Calculated properties

When amorphous zirconium zinc oxide (Zn/(Zr+Zn) = 0.28) is calculated with DFT-r2SCAN (remark: a learned potential made the glass), the static k value is 21.792.
We ran DFT-HSE06 on zirconium on the silicon site (Zr_Si) in a-Si2N2O (remark: this method missed its lab check in oxides; a learned potential made the glass; often inside a band) and found that its SD of vertical charge transition level from E_VBM across defect sites (q: 0 → -1) is 0.33 eV.
When phosphorus on the lanthanum site (P_La) in a-La2O3 (mean across sites) is calculated with DFT-r2SCAN (remark: the same calculation in HSE06 failed its lab check; a learned potential made the glass), the transition level ε(+2/+1) measured from the VBM is 3.20 eV, the transition level ε(+1/0) measured from the VBM is 1.45 eV, the transition level ε(0/-1) measured from the VBM is 3.13 eV and the transition level ε(+2/0) measured from the VBM is 2.32 eV.
When amorphous bismuth tantalum hafnium oxide (Ta/(Bi+Ta+Hf) = 0.33, Hf/(Bi+Ta+Hf) = 0.28) is calculated with r2SCAN+rVV10 (remark: a learned potential made the glass; this method failed its lab check; its conductivities tend to be low), the κAF(300 K) is 0.648 W/m·K and the thermal diffusivity (300 K) is 0.286 mm²/s.
When amorphous hafnium silicon aluminum titanium oxide (Si/(Hf+Si+Al+Ti) = 0.24, Al/(Hf+Si+Al+Ti) = 0.11, Ti/(Hf+Si+Al+Ti) = 0.11) is calculated with r2SCAN+rVV10 (remark: a learned potential made the glass), the ion-clamped dielectric constant is 3.69 and the ε_static is 13.8.
We ran a learned potential on amorphous Sb18Ge15As5Se62 and found that its ρ is 4.543 g/cc, its atomic number density is 31.993 atoms/nm³ and its ⟨CN⟩ is 2.590.
We ran DFT-HSE06 on tantalum on the silicon site (Ta_Si) in a-Si3N4 (remark: this method missed its lab check in oxides; a learned potential made the glass; only 3 of 6 sites gave a value) and found that its SD of vertical charge transition level from E_VBM across defect sites (q: 0 → -1) is 0.42 eV.
We ran r2SCAN+rVV10 on a-Se-As-Te (30 at.% As and 25 at.% Te, balance Se) (remark: a learned potential made the glass; this method failed its lab check; its conductivities tend to be low) and found that its vibrational thermal conductivity at 600 K in the Allen–Feldman model is 0.137 W/m·K.
We ran DFT-HSE06 on zirconium on the silicon site (Zr_Si) in a-SiO2 (remark: this method missed its lab check; a learned potential made the glass; HSE06 spreads holes too much in silica) and found that its SD of vertical charge transition level from E_VBM across defect sites (q: +1 → 0) is 0.43 eV and its SD of vertical charge transition level from E_VBM across defect sites (q: -1 → 0) is 0.57 eV.
We ran r2SCAN+rVV10 on a-Se-Ge-In-As (19 at.% Ge, 16 at.% In and 5 at.% As, balance Se) (remark: a learned potential made the glass) and found that its ρ is 4.87 g/cc.
When amorphous aluminum hafnium silicon oxide (Al0.76Hf0.12Si0.12O1.62) is calculated with r2SCAN+rVV10 (remark: a learned potential made the glass; this method failed its lab check; its conductivities tend to be low), the vibrational thermal conductivity at 100 K in the Allen–Feldman model is 0.454 W/m·K, the vibrational thermal conductivity at 150 K in the Allen–Feldman model is 0.721 W/m·K, the vibrational thermal conductivity at 200 K in the Allen–Feldman model is 0.933 W/m·K, the vibrational thermal conductivity at 250 K in the Allen–Feldman model is 1.09 W/m·K, the vibrational thermal conductivity at 400 K in the Allen–Feldman model is 1.36 W/m·K and the vibrational thermal conductivity at 500 K in the Allen–Feldman model is 1.45 W/m·K.
We ran a learned potential on amorphous Si40La33Sc27 oxynitride with 22% N and found that its ρ is 4.423 g/cc, its atomic number density is 72.456 atoms/nm³ and its mean coordination of the cations is 5.578.
We ran DFT-r2SCAN on W3Ir2 metallic glass (remark: a learned potential made the glass) and found that its vibrational specific heat (harmonic, T = 500 K) is 0.131 kJ/(kg K) and its vibrational specific heat (harmonic, T = 600 K) is 0.132 kJ/(kg K).
We ran r2SCAN+rVV10 on a-Se-Si-Ge (32 at.% Si and 25 at.% Ge, balance Se) (remark: a learned potential made the glass; its conductivities tend to be high) and found that its minimum thermal conductivity κ_min at 300 K from the Cahill model is 0.46 W/m·K, its glass-limit thermal conductivity from Cahill's formula for T ≫ ΘD is 0.48 W/m·K, its longitudinal speed of sound is 3.51 km s⁻¹ and its S-wave velocity is 2.01 km s⁻¹.
When amorphous Ta79Ti11Lu10 oxide is calculated with r2SCAN+rVV10 (remark: a learned potential made the glass), the ρ is 7.485 g/cc, the modulus of elasticity in tension is 101.985 GPa, the average cation coordination is 5.749, the bond length averaged over all bonds is 1.998 angstrom and the formation energy is -3.124 eV per atom.
When a-Si0.183C0.606N0.211:H (29 at.% H, 1.940 g/cm3) is calculated with r2SCAN+rVV10 (remark: a learned potential made the glass), the minimum thermal conductivity κ_min at 300 K from the Cahill model is 1.5 W/m·K, the glass-limit thermal conductivity from Cahill's formula for T ≫ ΘD is 2.1 W/m·K, the longitudinal speed of sound is 7.85 km s⁻¹ and the S-wave velocity is 4.50 km s⁻¹.
We ran r2SCAN+rVV10 on a-SiMgON (33.9 at.% Si, 6.5 at.% Mg, 30.4 at.% O and 29.2 at.% N) (remark: a learned potential made the glass) and found that its ρ is 2.82 g/cc.
We ran r2SCAN+rVV10 on amorphous titanium tantalum oxide (Ti0.89Ta0.11O2.055) (remark: a learned potential made the glass; this method failed its lab check; its conductivities tend to be low) and found that its vibrational thermal conductivity at 600 K in the Allen–Feldman model is 1.31 W/m·K.
We ran DFT-r2SCAN on cadmium on the aluminum site (Cd_Al) in a-Al2HfO5 (site average, EF = 0 at the VBM, chemical potentials from bulk hcp Cd and fcc Al) (remark: the same calculation in HSE06 failed its lab check; a learned potential made the glass) and found that its formation energy for q = 0 is 6.83 eV and its formation energy for q = -1 is 7.20 eV.
We ran DFT-r2SCAN on chlorine on the oxygen site (Cl_O) in a-GeO2 (average over sites, Fermi level at the valence band maximum, referenced to the Cl2 and O2 molecules) (remark: the same calculation in HSE06 failed its lab check; a learned potential made the glass) and found that its formation energy for q = +1 is -0.14 eV, its formation energy for q = 0 is 2.86 eV and its formation energy for q = -1 is 5.67 eV.
When amorphous La44Ta31Al25 oxide is calculated with r2SCAN+rVV10 (remark: a learned potential made the glass), the average Born effective charge of Al is 2.88 e, the average Born effective charge of La is 4.20 e, the average Born effective charge of O is -2.34 e and the average Born effective charge of Ta is 5.40 e.
We ran DFT-r2SCAN on carbon on the nitrogen site (C_N) in a-Hf2Si2N2O5 (averaged over sites, EF = E_VBM, chemical potentials from graphite and the N2 molecule) (remark: the same calculation in HSE06 failed its lab check in oxides; a learned potential made the glass) and found that its formation energy for q = +2 is 2.58 eV, its formation energy for q = +1 is 3.37 eV, its formation energy for q = 0 is 4.23 eV and its formation energy for q = -1 is 5.44 eV.
We ran r2SCAN+rVV10 on amorphous Si63Al37 oxynitride with 19% N (remark: a learned potential made the glass) and found that its vibrational specific heat (harmonic, T = 500 K) is 0.982 kJ/(kg K) and its vibrational specific heat (harmonic, T = 600 K) is 1.05 kJ/(kg K).
We ran r2SCAN+rVV10 on amorphous bismuth aluminum zinc oxide (Al/(Bi+Al+Zn) = 0.24, Zn/(Bi+Al+Zn) = 0.13) (remark: a learned potential made the glass; this method failed its lab check; its conductivities tend to be low) and found that its κAF(300 K) is 0.513 W/m·K and its thermal diffusivity (300 K) is 0.246 mm²/s.